## aqueous-phase Si–C scission by HF2⁻ in the Si(OH)3-CH2Si(OH)3 cluster model of SiC or SiCO, associative pathway, 3 additional explicit waters, etchant concentration 1 mol/L
ωB97M-V/SMD//B3LYP-D4 results
remark: this method missed its lab check
gas-phase electronic part of the Gibbs energy barrier at 25 °C: -38.1 kJ/mol
continuum solvation part of the Gibbs energy barrier at 25 °C: 96.3 kJ/mol
zero-point part of the Gibbs energy barrier at 25 °C: 14.4 kJ/mol
thermal enthalpy part of the Gibbs energy barrier at 25 °C: -7.8 kJ/mol
entropic (-TΔS) part of the Gibbs energy barrier at 25 °C: 73.0 kJ/mol

## reactant complex of the gas-phase protolysis Ta(N(CH3)2)5 + CH3CH(CH3)OH → Ta(CH3CH(CH3)O)(N(CH3)2)4 + HN(CH3)2, spin multiplicity 1
PW6B95-D3(BJ)//ωB97X-D3(BJ) results
remark: not checked against measurements
enthalpy at 298 K relative to the separated reactants: -38.1 kJ/mol

## β-Ga2O3, substitutional iron on the gallium site paired with substitutional zirconium on the gallium site (Fe(Ga)–Zr(Ga)), global-minimum configuration found for each charge state
DD-r2SCAN results
remark: the supercell may bias an open shell's anisotropy; not checked against measurements
lowest principal value of the elastic dipole (positive if it expands the crystal) (charge +1, Fermi level at the valence band top): 11.7 eV
middle principal value of the elastic dipole (positive if it expands the crystal) (charge +1, Fermi level at the valence band top): 13.4 eV
highest principal value of the elastic dipole (positive if it expands the crystal) (charge +1, Fermi level at the valence band top): 14.0 eV

## zinc-blende CdTe [F-43m], Nb on Cd's site, net spin 1 μB at charge +2 and 2 μB at charge +1
HSE06 results
transition level above valence band (+2/+1): 0.11 eV
transition level below conduction band (+2/+1): 1.41 eV

## single Nb adatom on a free monolayer of MoS2, with one top S in 16 missing, unreacted with the surface
r2SCAN+rVV10 results
remark: this method missed its lab check
binding energy against the free atom (positive if bound): 5.54 eV

## Cu diffusion along the Σ11 (113)[1-10] symmetric tilt grain boundary in fcc Rh
r2SCAN results
remark: this method missed its lab check
migration barrier of the pair of substitutional Cu and a vacancy on Rh sites (along [1-10]): 0.89 eV
migration barrier of the pair of substitutional Cu and a vacancy on Rh sites (along [33-2]): 1.56 eV
migration barrier of the Cu interstitial or interstitialcy (along [1-10]): 1.80 eV
migration barrier of the Cu interstitial or interstitialcy (along [33-2]): 1.80 eV

## amorphous InGaO_x (In/Ga = 1/1), Ga atom (bonded to 4 O at 1.84 to 1.87 Å), quenched sample no. 5, free of defects
r2SCAN results
remark: such values missed their lab check; a learned potential made the glass
quadrupole coupling C_Q of ⁷¹Ga: -18.9 MHz
field-gradient asymmetry η: 0.32

## bare Cu(111) surface, reaction C5H5* + H* → CpH (ligand's removal by adsorbed hydrogen; following CpH → C5H5* + H*), periodic surface cell, 0.88 nm²
r2SCAN+rVV10 results
remark: not checked against measurements
reaction energy (to the separated products): 1.49 eV
reaction energy (to the adsorbed products, before desorption): 0.56 eV
desorption energy of the gaseous product: 0.93 eV

## SiH2Cl2* → SiH2Cl* + Cl* on the Si-terminated TaSi2(10-12) surface with 7.9 CH3O/nm² preadsorbed, cell cross-section 1.53 nm^2
harmonic transition-state theory on RPBE//rev-vdW-DF2 results
remark: the layer has a lower arrangement that the search missed; the saddle has no imaginary mode on a rigid slab; the surface itself rearranges; counts from the reactant's rearranged layer; the top may be too high, as its layer is in a higher form than the reactant's; the search may have missed a lower arrangement of the layer; may include a further rebuilding of the surface; a lower path, on which other bonds change too, may exist; the barrier may be too low, as DFT didn't follow the whole path
log10 of the reaction probability per collision from the gas (300 °C, if the layer doesn't block it): -26.7

## C [Fd-3m], substitutional arsenic dopant paired with a substitutional nitrogen dopant (As(C)–N(C)), charge +1, spin 1/2, about Cs symmetry, nucleus: As with 1 N at 1.71 Å and 3 C at 1.77 to 1.78 Å, part of the defect, 2.71 Å from the atom with the most spin
DD-PBE0 on HSE06 geometries results
remark: the isotropic part lacks core polarization
isotropic ⁷⁵As hyperfine coupling a: -2.13 MHz
axial ⁷⁵As hyperfine coupling b (A∥ = a + 2b): -1.15 MHz

## RuSi [Pm-3m], Fe migration by the vacancy mechanism, on Si's site, paired with a vacancy of Si, rich limits set by the pure elements or spontaneous vacancies, ignoring other compounds
r2SCAN results
remark: this method missed its lab check; diffusion in real samples may be far faster
activation energy of diffusion with equilibrium vacancies (Ru-rich): 3.31 eV
activation energy of diffusion with equilibrium vacancies (Si-rich): 3.57 eV

## interstitial H near the interface of SiO2 on the polar faces of Al0.25Ga0.75N, 3.4 Å into the Al0.25Ga0.75N from interface 1, the metal face, (0001), of Al0.25Ga0.75N against SiO2, bonded to 1 N at charge +1, bonded to 2 Al + 1 Ga at charge -1
r2SCAN results
remark: one site in one model; a metastable level in HSE06; the H stays a proton, with its electrons on the stack's own atoms; its depth differs with its charge; the same calculation in HSE06 missed its lab check
transition level above valence band of Al0.25Ga0.75N (+1/0): 2.84 eV
transition level above valence band of Al0.25Ga0.75N (0/-1): 1.59 eV

## 3-atom Nb cluster on TiN(111) capped by 1 ML O occupying the N sites of the following layer, best structure from the search, no reaction with the substrate
r2SCAN+rVV10 results
remark: this method missed its lab check; rests on an intact structure that is metastable against reacting with the surface; an idealized termination
binding energy per atom against isolated adatoms (positive if bound): -0.18 eV
energy per atom relative to the bulk metal: 1.99 eV
binding energy per atom against free atoms (positive if bound): 4.77 eV

## Zr(NEtMe)4 adsorbed on bare Pd(111), molecular adsorption, coverage 0.61 nm⁻²
r2SCAN+rVV10 results
remark: this method missed its lab check
adsorption energy (negative if bound): -3.85 eV

## wurtzite GaN [P63mc], substitutional boron on the gallium site paired with substitutional beryllium on the gallium site (B(Ga)–Be(Ga)), net spin moment: 1 μB for charge 0, 0 μB for charge -1
r2SCAN + one-dimensional multiphonon theory with HSE06 coupling results
remark: the pair isn't bound at some charges; from an extrapolated curve; other routes probably dominate; such values missed their lab check badly, and real capture can be far faster
direct multiphonon capture cross-section at 300 K (hole capture at charge -1): 1.2e-15 cm²

## SiBr2I2 on Si-terminated Mo5Si3(110)
optB88-vdW//rev-vdW-DF2 results
remark: the same calculation in rev-vdW-DF2 missed its lab check
adsorption energy (negative if bound): -2.44 eV
formation energy (against HBr(g), SiH4(g), HI(g) and H2(g)): -5.34 eV

## amorphous InGaZnO4 (a-InGaZnO4), O atom (bonded to 2 In and 2 Zn; 2.81 Å from the defect) at an O vacancy with one H 3.4 Å away (charge -1; as H on metal; the missing O was bonded to 3 In and 1 Ga; the metals nearest to the vacant site are Ga at 1.5 Å, Zn at 1.9 Å, Ga at 2.2 Å, Zn at 3.2 Å and Ga at 3.3 Å)
r2SCAN results
remark: not checked against measurements; a learned potential made the glass; metals trap two of the electrons, and in HSE06 such forms are almost never as stable as charge +1; without the cell's charged background, about 0.2 eV higher per unit of positive charge; with the core hole its sign may differ
initial-state O 1s binding-energy shift (relative to its element's mean in the defect-free film): -0.62 eV
initial-state O 1s binding-energy shift (relative to the same atom without the defect): -0.06 eV

## reaction Ni(dmap)2* → Ni(dmap)* + dmap* on Al/Ni-terminated NiAl(110) precovered with 12.2 Al per nm², 1.64 nm² cell, dmap: 1-dimethylamino-2-propoxide
rev-vdW-DF2 results
remark: this method missed its lab check on clean surfaces' barriers; the clean surface was searched harder than the layer; the saddle is mainly another motion than the bond's breaking; DFT didn't follow the whole path; the clean surface's value is doubtful; further bonds break past the saddle; it binds differently on the clean surface
energy of the transition state less that on the clean surface, both relative to the gas: -0.89 eV

## C solute at the Σ5(210)[001] STGB in fcc Ag, optimal segregation site, A = 0.75 nm² per solute atom
r2SCAN results
shortest C-Ag distance from the solute: 2.23 Å
Bader charge of the C solute: -0.75 e
Voronoi volume of the C solute: 11.7 Å³

## bare Ge(100), with buckled dimers (p(2×2)), surface Ge atom (bonded to 3 Ge, and to N of the adsorbate; 0.5 Å below the adsorbate-free surface's top heavy atom; one of 2 alike) beside intact adsorbed ZrCp(NMe2)3, coverage 0.78 per nm²
PBEsol ΔSCF on r2SCAN+rVV10 geometries results
remark: its lab check passed, but had no case like this; a 3p hole stands in for the 3d one
core-level Ge 3d5/2 binding energy (from the vacuum level of the adsorbate-free surface, calibrated to one measured line): 34.17 eV
core-level Ge 3d5/2 binding-energy shift (relative to the substrate's own line): 0.34 eV

## initially bare Al(100), after adsorbing 6.3 Br per nm², 1.27 nm² cell
r2SCAN+rVV10 results
remark: a rebuilt layer, which a real surface needn't reach
number of broken back bonds in the cell: 34

## ZrC [Fm-3m], vacancy-assisted hafnium migration, substitutional on the Zr site, paired with a Zr vacancy, chemical potentials limited by the elemental phases or spontaneous vacancy formation, competing compounds neglected
optB86b-vdW on r2SCAN geometries results
remark: the same calculation in r2SCAN missed its lab check; a lower resting form isn't counted; a lower path may be missing; diffusion in real samples may be far faster
activation energy of diffusion with equilibrium vacancies (Zr-rich): 12.47 eV
activation energy of diffusion with equilibrium vacancies (C-rich): 11.28 eV

## one Ca atom on free-standing monolayer 1H-WSe2 with one Se vacancy in the upper face, where it lands from below
r2SCAN+rVV10 results
remark: this method missed its lab check
height above the sheet's mid-plane: -3.50 Å

## clean β-Si3N4(10-10) slab, S atom (bonded to 2 H, and to Si of the surface) of intact adsorbed H2S, 0.76 nm⁻² coverage
r2SCAN ΔSCF on r2SCAN+rVV10 geometries results
remark: not checked against measurements; less sure, as electrons probably drifted into a level that the hole pulls down
core-level S 2p3/2 binding-energy shift (relative to S bonded to 2 H in gaseous H2S): 1.85 eV
final-state (screening) part of the S 2p3/2 shift (relative to S bonded to 2 H in gaseous H2S): -1.81 eV

## wurtzite ZnO [P63mc], Na on Zn's site next to a vacancy of O, net spin 1 μB at charge 0 and 0 μB at charge -1
r2SCAN results
remark: one charge is never the lowest (negative U); such barriers missed their lab check, and real ones can be far lower
classical capture barrier from the configuration-coordinate curves (electron capture at charge 0): 0.14 eV
Marcus capture barrier (electron capture at charge 0): 0.11 eV
Marcus capture barrier (hole capture at charge -1): 0.00 eV

## InSb (F-43m) with S on 6.25% of the Sb sites (9.0×10²⁰ cm⁻³), periodic array of neutral dopants, at the undoped r2SCAN+rVV10 lattice
r2SCAN results
remark: not checked against measurements; rough, as the carriers share unlike valleys
mean linear lattice strain if the cell were freed: -0.252 %
linear lattice strain per dopant density: -2.79 Å³
calculated change in the band gap from the dopants' lattice strain alone: 0.046 eV

## 4H-SiC [P63mc], substitutional aluminum on the silicon site paired with substitutional boron on the carbon site (Al(Si)–B(C)), global-minimum configuration found for each charge state
HSE06 results
remark: its two charges lie on unlike sites or axes; a charge isn't stable at this strain; not checked against measurements
transition level above the valence band top at +2% biaxial strain in the (001) plane (+4/0): -0.035 eV

## FE Hf0.5Zr0.5O2(111) (Pca2_1) between (111)-oriented platinum plates with no voltage across them, 6 cation planes thick, ordered alloy, fcc Pt strained to fit the film, abrupt single-domain model, polarization counted from cubic fluorite, with Si in place of all the outermost cations at its top interface
LDA on r2SCAN+rVV10 geometries results
remark: not checked against measurements; an electrode reconstructed; an energy is sensitive to the k-mesh
energy difference between the polarities (polarized up minus down): 0.64 J/m²

## the reaction CCCHCHCO* → CCHCHCC* + O* on Ir(100)
rev-vdW-DF2 results
C-O distance in the transition state (breaking bond): 2.00 Å
magnitude of the transition state's imaginary frequency (rigid slab): 366 cm-1
net Bader charge on the adsorbate in the transition state: -1.33 e
zero-point correction to the forward barrier: -0.06 eV

## tetragonal-phase (P4mm) BaTiO3 (001) capacitor with a SrO-ended SrRuO3(001) lower electrode and a Pt(001) upper electrode, shorted, N = 17 cation planes, TiO2 termination, cubic-perovskite SrRuO3 and fcc Pt strained into registry with the film, abrupt monodomain model, down-polarized, counting from the top interface
r2SCAN+rVV10 results
remark: not checked against measurements
density of states at the Fermi level in cation plane 7: 2.8e-05 per eV per cation
density of states at the Fermi level in cation plane 8: 3.4e-07 per eV per cation
density of states at the Fermi level in cation plane 9: 5.6e-06 per eV per cation
density of states at the Fermi level in cation plane 10: 2.1e-07 per eV per cation
density of states at the Fermi level in cation plane 11: 3.4e-05 per eV per cation
density of states at the Fermi level in cation plane 12: 2.1e-06 per eV per cation

## ferroelectric Pca2_1 ZrO2(001) film sandwiched between Mo(110) electrodes under short-circuit conditions, 8 cation planes thick, bcc Mo strained to fit the film, abrupt single-domain model, polarization counted from cubic fluorite, polarized from bottom to top, with one O moved from the film's outermost layer into the electrode at the top interface, one per 80 Å², neutral cell
r2SCAN+rVV10 results
remark: this method missed its lab check
energy to move that O into the electrode: 2.42 eV

## decomposition of adsorbed TiCl4 to adsorbed TiCl3 and adsorbed Cl on silicon-terminated C54 TiSi2(111) with 5.9 preadsorbed iodine atoms per square nanometer, cell cross-section 1.36 nm^2
harmonic transition-state theory on optB88-vdW//rev-vdW-DF2 results
remark: the same calculation in rev-vdW-DF2 missed its lab check on clean surfaces' barriers; the layer has a lower arrangement that the search missed; any barrier to entering the layer is left out; only an estimate, as no saddle converged; may be too fast, as any rise to the separated fragments isn't counted
log10 of the reaction probability per collision from the gas (300 °C, if the layer doesn't block it): -3.8